Calculated properties

| Crystal | System | Theory | Remark | Core-level In 3d binding-energy shift (relative to its element's mean in the defect-free film) [eV] |
|---|---|---|---|---|
| a-InGaZnO4 at a low density of 5.53 g/cm³ | In atom (neighbours O at 2.06, 2.09, 2.30, 2.35 and 2.38 Å; H at 1.92 Å; nearest metal Zn at 3.14 Å; 1.92 Å from the defect) at an O vacancy holding two H (charge +2; as one H on metal and a hydroxyl; the missing O was bonded to 2 In and 1 Zn; nearest metals In at 2.1 Å, In at 2.1 Å, Zn at 2.6 Å, Zn at 3.6 Å and Zn at 3.6 Å) | r²SCAN ΔSCF | not checked against measurements; a learned potential made the glass; without the cell's charged background, about 0.2 eV higher per unit of positive charge | 0.19 |